Simulation summary

| crystal | case | functional | remark | ΔE_ads of the pre-reaction complex (negative when bound) [eV] |
|---|---|---|---|---|
| low-cristobalite SiO2(101) carrying 4.9 single (Q³) SiOH groups per 100 Å² | reaction Mg-O-H* + Zr(NMe2)4 → Mg-O-Zr(NMe2)3* + HNMe2 (next cycle's ligand exchange; following O-H* + MgCp2 → O-Mg(C5H5)* + CpH and then O-Mg(C5H5)* + H2O → O-Mg(OH)* + CpH; the grafted Mg is bonded to two O and one OH of the surface), 1.63 nm² surface cell | HSE06-D3(BJ)//r2SCAN+rVV10 | not checked against measurements; includes a rearrangement of the surface; the starting surface has a lower form | -2.00 |